- Al3Sc [Pm-3m], free-standing 1.3 nm diameter [100] nanowire, 32 atoms per repeat, as Al24Sc8: PBEsol on rescaled r²SCAN geometries (remark: this method missed its lab check on elements' work functions) work function 3.87 eV
- gas-phase reaction MoO2Br2 + Si(NH2)(OSiH3)3 → MoO2(NH2)Br + SiBr(OSiH3)3, second reactant: a molecular model of an amino group on oxide; surface modeled: silicon oxynitride: transition-state theory with Eckart tunneling on PW6B95-D3(BJ)//ωB97X-D3(BJ) (remark: not checked against measurements; another of the model's groups binds in the highest saddle, which may lie too low) log10 of the bimolecular rate constant in cm³/(molecule·s) at 100 °C (high-pressure limit) -21.1, log10 of the bimolecular rate constant in cm³/(molecule·s) at 200 °C (high-pressure limit) -20.6, log10 of the bimolecular rate constant in cm³/(molecule·s) at 300 °C (high-pressure limit) -20.1, log10 of the bimolecular rate constant in cm³/(molecule·s) at 400 °C (high-pressure limit) -19.8
- a 3-atom Bi cluster on Ru(0001), with a quarter layer of O in hcp hollows (2×2), lowest heaped or upright form: r²SCAN+rVV10 (remark: the slab's magnetism may be an artefact) minimum Bi-Bi interatomic distance in the cluster 2.89 Å, min. distance to a surface ruthenium atom 2.66 Å, total Bader charge of the cluster 0.66 e, net Hirshfeld spin moment of the cluster 0.0 μB, E_adh, frozen free-cluster reference (positive = bound) 4.48 eV
- glassy AlF3, reaction Al* + 3 F* + SiBr4(g) → Al vacancy + AlF2Br(g) + SiFBr3(g) at a top Al atom (originally bonded to 5 F), in-plane supercell area: 1.39 nm2: rev-vdW-DF2//r²SCAN+rVV10 (remark: r2SCAN+rVV10 missed its lab check on which materials etch; one site of one small amorphous model) overall reaction energy per atom removed 3.45 eV